Au9Cd3SnPb2 (R3, #146)
functional: MACE-MPA-0 (machine-learned potential)
elastic Debye temperature: 105.3 K